Formula; Space group; Functional; Result
ThNaCsTe3; Cmcm; HSE06; computed least direct gap 2.46 eV
NbS2I2; C2/m; r2SCAN+D4; computed least direct gap 1.64 eV
Cu3PS4; Pmn21; HSE06; "computed least direct gap 2.52 eV; density 4.13 g/cm³; energy above competing phases -92 meV/atom"
Be2MgBr6; C2/m; HSE06; computed least direct gap 4.96 eV